{"compound": "polar orthorhombic hafnia", "space_group": "#29", "system": "tantalum replacing hafnium, net spin moment: 1 μB for charge 0, 2 μB for charge -1", "method": "DD-r²SCAN", "remark": "such values missed their lab check", "vertical luminescence energy for conduction-band electron capture, initial defect charge 0 [eV]": 0.50, "vertical optical transition energy for electron ionization at q = -1 [eV]": 2.31, "vertical transition energy for radiative hole capture, initial charge state -1 [eV]": 4.57, "vertical optical transition energy for hole ionization at q = 0 [eV]": 6.37}
{"compound": "diamond cubic silicon", "system": "titanium interstitial, net spin moment: 3 μB for charge +1, 2 μB for charge 0", "method": "DFT-r2SCAN", "remark": "this level is far from its measurements; such energies were too low in their lab check", "vertical luminescence energy for conduction-band electron capture, initial defect charge +1 [eV]": 0.05, "vertical optical transition energy for electron ionization at q = 0 [eV]": 0.12, "vertical transition energy for radiative hole capture, initial charge state 0 [eV]": 0.66, "vertical optical transition energy for hole ionization at q = +1 [eV]": 0.72}
{"compound": "low quartz (silica)", "system": "arsenic replacing oxygen, net spin moment: 0 μB for charge +3, 1 μB for charge +2", "method": "DFT-r2SCAN", "remark": "it has rearranged away from the named sites; an unsure charge correction; a lower state was found; such energies were too low in their lab check", "vertical luminescence energy for conduction-band electron capture, initial defect charge +3 [eV]": 4.27, "vertical optical transition energy for hole ionization at q = +3 [eV]": 2.34}
{"compound": "4H-SiC", "space_group": "P63mc", "system": "interstitial H next to interstitial H, net spin 1 μB at charge -1 and 0 μB at charge -2", "method": "DFT-HSE06", "remark": "one charge is never the lowest (negative U); the pair isn't bound at some charges; such energies were too low in their lab check", "vertical luminescence energy for conduction-band electron capture, initial defect charge -1 [eV]": 0.80, "vertical optical transition energy for electron ionization at q = -2 [eV]": 2.17, "vertical transition energy for radiative hole capture, initial charge state -2 [eV]": 0.97, "vertical optical transition energy for hole ionization at q = -1 [eV]": 2.34}